First-principles data

At the HISS level, the (101) surface of Nb2Rh (I4/mcm) (4.0 Å film) shows a work function of 4.12 eV.
According to DFT (LDA), the (010) surface of Y2Cu2Ga (C2/c) (8.1 Å film) has a work function of 3.01 eV.
According to DFT-PBEsol, the (010) surface of CoPt3Ni2 (C2/m) (8.0 Å film) has a work function of 4.94 eV.
At the DFT (LDA) level, the (100) surface of Cd5S3Se2 (Immm) (5.8 Å film) shows a work function of 5.24 eV.
According to DFT-PBEsol, NiLa5Te2(010) surface (Pbam, #55) (12.5 Å thick film) has a work function of 2.85 eV.
At the BEEF-vdW level, Ga4NiCa(001) surface (Pmma, #51) (6.8 Å thick film) (remark: doubtful) shows a work function of 3.64 eV.
At the r2SCAN+rVV10 level, Sc2Ge(100) surface (P4/nmm, #129) (10.1 Å thick film) shows a work function of 3.34 eV.
At the DFT-r2SCAN level, Ga2Zn3Mg3(110) surface (Cmcm, #63) (7.7 Å thick film) shows a work function of 3.72 eV.
At the DFT-PBEsol level, Cu2LaMg(10-10) surface (P6_3/mmc, #194) (7.9 Å thick film) shows a work function of 3.11 eV.
According to DFT-PBEsol, the (100) surface of SrPd2Sb (Pnma) (11.6 Å film) has a work function of 4.23 eV.
According to r2SCAN+rVV10, NiPS(110) surface (Pca2_1, #29) (7.7 Å thick film) has a work function of 5.26 eV.
According to DFT-PBEsol, MoZnN2(11-20) surface (P6_3mc, #186) (7.2 Å thick film) has a work function of 3.93 eV.
At the mTASK level, CuNi2Co(100) surface (I4/mmm, #139) (3.5 Å thick film) shows a work function of 4.30 eV.
According to DFT-HSE06, the (110) surface of CoNi2B (Cmcm) (12.9 Å film) (remark: doubtful) has a work function of 4.63 eV.
According to optB88-vdW, PdCaAs2(001) surface (Cmcm, #63) (4.6 Å thick film) has a work function of 4.41 eV.
At the DFT-r2SCAN level, Au5Ta(010) surface (Amm2, #38) (5.6 Å thick film) (remark: doubtful: the cells may differ in a second way, such as a distortion that only some of them made, so their differences needn't come from the stated change) shows a work function of 5.02 eV.
At the DFT (LDA) level, RhNbTaTi(110) surface (P4mm, #99) (9.0 Å thick film) shows a work function of 4.51 eV.
At the r2SCAN+SOC level, InZnPtZr(110) surface (F-43m, #216) (9.3 Å thick film) (remark: doubtful) shows a work function of 4.48 eV.
According to DFT-PBEsol, a (110) film of NbTaTi3 (≈10-Å-thick layer, indices in the ordered crystal's lattice basis) has a work function of 3.69 eV.
At the DFT-HSE06 level, AlHf2N(11-20) surface (R-3m, #166) (7.9 Å thick film) shows a work function of 3.40 eV.
At the DFT-PBEsol level, SnMgSr(010) surface (Pnma, #62) (4.9 Å thick film) shows a work function of 2.98 eV.
At the DFT-r2SCAN level, the (110) surface of Sc5Co4Sn (P4/mmm) (6.5 Å film) (remark: doubtful) shows a work function of 4.00 eV.
According to DFT-PBEsol, InZn2Y8(110) surface (C2/m, #12) (4.8 Å thick film) has a work function of 3.06 eV.
According to HSE12s, MnTlCs2Cl6(110) surface (Fm-3m, #225) (14.9 Å thick film) (remark: doubtful: this k-mesh is coarse for a metal) has a work function of 6.25 eV.